We ran DFT-r2SCAN on the (010) surface of InGa4AsSb4 (space group Cm) (6.5 Å film) and found that its VBM depth below vacuum is 4.88 eV.